formula, space group, theory, result
monoclinic Cs2NpF7, "C2/c, No. 15", r²SCAN+U, Bader partial charge averaged over Cs sites 0.94 e; Bader partial charge averaged over Np sites 3.10 e; Bader partial charge averaged over F sites -0.71 e
trigonal Ba3ThZr2O9, "P-3m1, No. 164", r²SCAN with spin–orbit coupling, energy separation of the spin-split valence bands 0.00 meV; valence-band spin-splitting coefficient α 0.00 eV Å; magnitude of the conduction-band spin splitting 0.00 meV; CB spin-splitting coefficient α 0.00 eV Å